Calculated properties

* the reaction CH3C(C)(CH3)NH2* → CH3C(C)CH3* + NH2* on Ni(111): r2SCAN+rVV10//rev-vdW-DF2 (remark: not checked against measurements) reaction energy relative to isolated adsorbed species, without coadsorbate interactions -0.26 eV
* ZnO:Be (16.7 cat%), layered hexagonal structure with the layers fixed flat, stress-free, one quasi-random Zn40Be8O48 cell: r2SCAN meta-GGA (remark: not checked against measurements) lattice parameter a 3.264 Å, unit-cell parameter c 4.665 Å
* W(110) surface carrying 7.1 adsorbed oxygen atoms per nm², with no termination before adsorption, removal of one surface atom as WO2(g), 0.85 nm² cell: rev-vdW-DF2//r2SCAN+rVV10 (remark: not checked against measurements; an upper bound) lowest-energy removal cost among the sites examined, any ligands taken off the surface 9.99 eV
* PH2 adsorbed on the Mo/N-terminated (001) surface of β-Mo2N: RPBE//rev-vdW-DF2 (remark: the same calculation in rev-vdW-DF2 missed its lab check; some starts fell apart, so it may be short-lived) E_f (vs. PH3(g), H2(g)) -1.14 eV
* regular Si-O bond near the interface of SiO2 on the polar faces of 4H-SiC, 0.1 Å into the amorphous SiO2 from interface 1, the Si face, (0001), of 4H-SiC against SiO2, total charge 0, reaction: Si-O + H2O → Si-OH + H-O: HISS (remark: one path at one site in one model; the bonds that change differ from those named; not checked against measurements) formation energy of the initial state from the neutral site and gas-phase H2O -2.93 eV, ΔE_TS vs. neutral site + H2O(g) 2.54 eV, formation energy of the final state from the neutral site and gas-phase H2O 2.29 eV
* Si0.5Ge0.5(100) 2×1 with a single F bonded to each dimer atom, etch step (*Ge)2SiF2 + HF(g) → (*Ge)SiF3 + *GeH (HF breaking the Si-Ge back bond; once the site has reacted with 1 F2), at a site where one Si atom starts bonded to F at 1.58, F at 1.59, Ge at 2.37, Ge at 2.37 Å, 1.22 nm² cell: rev-vdW-DF2//r2SCAN+rVV10 (remark: r2SCAN+rVV10 missed its lab check on barriers; one random arrangement of the alloy) intrinsic activation energy (relative to the adsorbed reactant) 1.35 eV, E_TS − E_separated reactants 0.91 eV, reverse activation energy 1.81 eV
* monoclinic hafnium oxide [P21/c, monoclinic], nearest-neighbor N(O)–H(i) pair, on the O site with 3 Hf neighbours at a mean 2.08 Å, net spin 1 μB at charge +3 and 0 μB at charge +2, in a metastable form at charge +3: HISS (remark: it has rearranged away from the named sites; one charge is never the lowest (negative U); the pair isn't bound at some charges) generalized coordinate change ΔQ, charge states +3/+2 2.78 amu^½ Å, maximum ionic displacement between the +3 and +2 charge states 0.19 Å
* surface reaction AlH(CH3)2Cl_ads → AlH(CH3)Cl_ads + CH3_ads at the Al-terminated (001) surface of θ-CuAl2: harmonic transition-state theory on RPBE//rev-vdW-DF2 log10 of the site-normalized backward rate constant in s⁻¹ at unit coverages, 300 °C 5.2
* gas-phase formation of SiCl2(CH3)2 and CH4 from SiCl(CH3)3 and HCl by protonolysis: CCSD(T)//ωB97X-D3(BJ) (remark: the same calculation in ωB97M-V missed its lab check on activation energies) ΔH‡(298 K) relative to separated reactants on the singlet surface 162.9 kJ mol⁻¹
* fluorinated rutile GeO2(110), with 5.6 terminal F and 5.6 bridging F per nm², etch step *GeF2 + HCl(g) → *GeF2-Cl + H (on 1 O) (HCl splitting its H-Cl bond), at a site with one Ge that starts bonded to O at 1.84, O at 1.84, O at 1.86, O at 1.86, F at 1.92 and F at 1.92 Å, 1.07 nm² cell: r2SCAN+rVV10 (remark: sensitive to the slab's thickness) highest occupied level of the slab relative to the vacuum level before reaction -9.76 eV, energy of the lowest unoccupied state of the initial slab, referenced to vacuum -7.01 eV, transition-state shift in the cell's outward dipole moment, referenced to the surface before the step -0.04 e Å
* gaseous Y(SiH3)3⁻, doublet, anion of: tris(silyl)yttrium: ωB97X-D3(BJ) Hirshfeld partial charge on yttrium 0.23 e, Hirshfeld charge on each silyl ligand -0.41 e, spin population (Hirshfeld) of the yttrium atom 0.88, Hirshfeld spin population on each silyl ligand 0.04
* amorphous In-Ga-Zn oxide (In:Ga:Zn = 1:1:4), Zn atom (neighbours O at 1.94, 1.96 and 1.98 Å; H at 1.79 Å; nearest metal Zn at 2.81 Å; 1.79 Å from the defect) at interstitial H (charge 0; as H on metal; nearest metals Zn at 1.8 Å, Zn at 1.8 Å, Ga at 3.1 Å, In at 3.1 Å and Zn at 3.2 Å): LAK on r2SCAN geometries (remark: a learned potential made the glass; the structure isn't a minimum in HSE06; this form is never the stable one in HSE06) s-orbital spin population in the atom's PAW sphere -0.008 electrons, on-site p spin magnetisation within the PAW radius 0.006 electrons, d-projected spin population within the atomic PAW sphere 0.042 electrons
* alpha-alumina, diffusion of interstitial Br, path: the lowest for long-range travel, charge +1: HSE06 hybrid DFT (remark: a rival form or path lies close; not checked against measurements) minimum eigenvalue of ΔP_ij = P_ij(saddle) − ⟨P_ij(ground state)⟩, averaged over orientations, P being the elastic dipole tensor (positive for expansion) -20.5 eV, intermediate principal value of the saddle-point elastic dipole tensor relative to the orientation-averaged ground state (positive = expansive) -3.3 eV, ΔP_max, largest principal elastic dipole of the transition state after subtracting the orientation-averaged ground-state dipole (positive for dilatation of the crystal) 17.5 eV
* amorphous In-Ga-Zn-O (In:Ga:Zn = 2:1:1), O atom (bonded to 2 In and 2 Zn; 3.09 Å from the defect) at an O vacancy holding one H (charge -1; as H on metal; the missing O was bonded to 2 In and 2 Zn; nearest metals Zn at 1.5 Å, In at 2.1 Å, In at 2.2 Å, Zn at 2.4 Å and In at 3.4 Å): HSE06 on r2SCAN geometries (remark: such values missed their lab check; a learned potential made the glass; it may ionize in a larger cell; metals trap two of the electrons, and in HSE06 such forms are almost never as stable as charge +1) ¹⁷O C_Q -2.31 MHz
* 5-layer stack of BN in Ab Ca Ab Bc Cb stacking, sites lettered from the bottom, anions in capitals: HSE06 on r2SCAN+rVV10 geometries (remark: not checked against measurements) energy of the conduction band bottom at M with the top-side vacuum level set to zero -0.988 eV, layer-projected weight of the conduction band minimum (CBM) on layer 1 from the bottom 1 %, layer-projected weight of the conduction band minimum (CBM) on layer 2 from the bottom 7 %, layer-projected weight of the conduction band minimum (CBM) on layer 3 from the bottom 23 %, layer-projected weight of the conduction band minimum (CBM) on layer 4 from the bottom 44 %, layer-projected weight of the conduction band minimum (CBM) on layer 5 from the bottom 25 %
* aqueous [La(NH2OH)(H2O)7]³⁺ ion, dodecahedral, singlet, ligand bound by 1 O on N, protonated at amine N; ligand, in any protonation state: hydroxylamine: B3LYP-D4/C-PCM with 12 explicit outer waters mean bond length from La to the ligand's O on N 2.591 Å, mean La–O(aqua) distance 2.633 Å, number of hydrogen bonds donated to outer-sphere water molecules 13, number of hydrogen bonds accepted from outer-sphere water molecules 3